Calculated properties

Be5Fe in F-43m, cubic, spins ferromagnetic by r²SCAN → atomic volume 8.4 Å³ per atom
IrSbTe in P2_1/c, monoclinic by PBEsol → atomic volume 22.8 Å³ per atom